DFT results

Crystal; Space group; System; Functional; Remark; Result; experimental value
CeNi4B; P6/mmm; -; HSE; -; near-Fermi-level density of states (DOS, window half-width ≈ 0.4 eV) 0.510 states/eV per atom; -
TaMo4; I4/mmm; neutral antisite Mo on the Ta sublattice, cell size N_atoms = 25; HSE; -; near-Fermi-level density of states (DOS, window half-width ≈ 0.4 eV) 0.387 states/eV per atom; -
VCoAs; Pnma; -; r²SCAN; -; "near-Fermi-level density of states (DOS, window half-width ≈ 0.4 eV) 0.608 states/eV per atom; degree of spin polarisation around E_F 28.87 %; maximum site-projected spin moment 1.207 μB"; -
In2Al2SeS3; Cm; -; DFT-LDA; -; near-Fermi-level density of states (DOS, window half-width ≈ 0.4 eV) 0.086 states/eV per atom; -
Ti2Sn; P63/mmc; Si-on-Sn substitution, 1 out of 12; HSE; -; near-Fermi-level density of states (DOS, window half-width ≈ 0.4 eV) 0.433 states/eV per atom; -
Ti2VO6; C222; Pd-on-vanadium substitution, 1 out of 4; r²SCAN; -; "near-Fermi-level density of states (DOS, window half-width ≈ 0.4 eV) 0.126 states/eV per atom; degree of spin polarisation around E_F 45.46 %; total spin moment m_s of the cell 1 μB; maximum site-projected spin moment 0.631 μB"; -
CoRh7Al8; Fd-3m; well-separated dopants; vdW-DF3-opt1; -; near-Fermi-level density of states (DOS, window half-width ≈ 0.4 eV) 0.375 states/eV per atom; -
Ta2RuAl3; P63/mmc; -; GGA-PBEsol; -; near-Fermi-level density of states (DOS, window half-width ≈ 0.4 eV) 0.642 states/eV per atom; -
Ca3Ga5; P21/m; neutral Ca vacancy (next to 4 Ca and 11 Ga), 32-atom cell; GGA-PBEsol; -; near-Fermi-level density of states (DOS, window half-width ≈ 0.4 eV) 0.368 states/eV per atom; -
MoIr3; P63/mmc; Si substituting for Ir, 1 in 18; r²SCAN; -; near-Fermi-level density of states (DOS, window half-width ≈ 0.4 eV) 0.650 states/eV per atom; -
Sr3Zn6Al3Si2Ge; C2; -; GGA-PBEsol; -; "near-Fermi-level density of states (DOS, window half-width ≈ 0.4 eV) 0.233 states/eV per atom; enthalpy of mixing ΔH_mix from the Imm2 end members SrZn2AlSi and SrZn2AlGe 0.365 meV atom⁻¹"; -
CoRh2SeS3; R-3m; -; r²SCAN; -; near-Fermi-level density of states (DOS, window half-width ≈ 0.4 eV) 0.613 states/eV per atom; -
Y3PtGa3Sn2; P31m; -; MS-PBEl; -; near-Fermi-level density of states (DOS, window half-width ≈ 0.4 eV) 0.462 states/eV per atom; -
B2 CoFe; Pm-3m; -; DFT-LDA; -; "near-Fermi-level density of states (DOS, window half-width ≈ 0.4 eV) 1.056 states/eV per atom; degree of spin polarisation around E_F -66.19 %; maximum site-projected spin moment 2.680 μB"; ordered moment 3 μB (CuZn type, for Fe, ordered state)
BaPd2InAl; Cmme; Sr-on-Ba substitution, 1 out of 6; r²SCAN; -; near-Fermi-level density of states (DOS, window half-width ≈ 0.4 eV) 0.497 states/eV per atom; -
Ba2SrMg; P4/mmm; Pb substituting for Mg, 1 in 8; r2SCAN+SOC; -; near-Fermi-level density of states (DOS, window half-width ≈ 0.4 eV) 1.158 states/eV per atom; -
HfZr2N3; P-6m2; neutral vacant Zr site (site 2 of 3), cell size N_atoms = 48; GGA-PBEsol; -; near-Fermi-level density of states (DOS, window half-width ≈ 0.4 eV) 0.256 states/eV per atom; -
RuPd3Si2Ge2; Pm; -; vdW-DF-cx; -; "near-Fermi-level density of states (DOS, window half-width ≈ 0.4 eV) 0.297 states/eV per atom; enthalpy of mixing ΔH_mix from the Pm end members RuPd3Ge4 and RuPd3Si4 24.14 meV atom⁻¹"; -
Au2InSn3; P-6m2; -; HSE; -; near-Fermi-level density of states (DOS, window half-width ≈ 0.4 eV) 0.406 states/eV per atom; -
SiSn; I-4m2; Mg-on-Sn substitution (next to 4 Sn), 1 out of 25; DFT-LDA; -; near-Fermi-level density of states (DOS, window half-width ≈ 0.4 eV) 0.144 states/eV per atom; -
Ta4TiC5; R-3m; P substituting for C (site 2 of 3), 1 in 20; r2SCAN+SOC; -; near-Fermi-level density of states (DOS, window half-width ≈ 0.4 eV) 0.288 states/eV per atom; -
ZrPd2P2; P-3m1; -; r2SCAN+SOC; -; near-Fermi-level density of states (DOS, window half-width ≈ 0.4 eV) 0.538 states/eV per atom; -
Y5Ir3; Cc; -; GGA-PBEsol; -; near-Fermi-level density of states (DOS, window half-width ≈ 0.4 eV) 0.740 states/eV per atom; -
Zr5Te6; P-3m1; K-on-Zr substitution (site 1 of 4), 1 out of 15; vdW-DF-cx; -; near-Fermi-level density of states (DOS, window half-width ≈ 0.4 eV) 0.727 states/eV per atom; -
InB4Sb5; Cm; -; r²SCAN; -; near-Fermi-level density of states (DOS, window half-width ≈ 0.4 eV) 0.088 states/eV per atom; -
Sc4Te3Se; C2/m; -; r²SCAN; -; "near-Fermi-level density of states (DOS, window half-width ≈ 0.4 eV) 0.681 states/eV per atom; enthalpy of mixing ΔH_mix from the P63/mmc end members ScTe and ScSe 36.10 meV atom⁻¹"; -
CoPt4Ni3Si4; Pm; neutral vacant Pt site (12-fold site), cell size N_atoms = 24; HISS; -; near-Fermi-level density of states (DOS, window half-width ≈ 0.4 eV) 0.171 states/eV per atom; -
Ta2WSnS8; P1; Se-on-S substitution (site 4 of 8), 1 out of 16; optB88-vdW; -; near-Fermi-level density of states (DOS, window half-width ≈ 0.4 eV) 0.357 states/eV per atom; -
UFe4Al8; C2/m; neutral vacant Al site (12-fold site), cell size N_atoms = 26; PBEsol+SOC; doubtful; "near-Fermi-level density of states (DOS, window half-width ≈ 0.4 eV) 0.948 states/eV per atom; total spin moment m_s of the cell 7.758 μB; maximum site-projected spin moment 1.489 μB; largest orbital moment magnitude on any atom 1.627 μB"; -
Ti2InN; R3m; -; r²SCAN; -; near-Fermi-level density of states (DOS, window half-width ≈ 0.4 eV) 0.505 states/eV per atom; -
SnGe9; I-4m2; Bi-on-Sn substitution, 1 out of 5; BEEF-vdW; -; near-Fermi-level density of states (DOS, window half-width ≈ 0.4 eV) 0.138 states/eV per atom; -
HfNi4Al3; P4/mmm; Pb-on-Al substitution (site 3 of 3), 1 out of 12; HSE12s; -; near-Fermi-level density of states (DOS, window half-width ≈ 0.4 eV) 0.369 states/eV per atom; -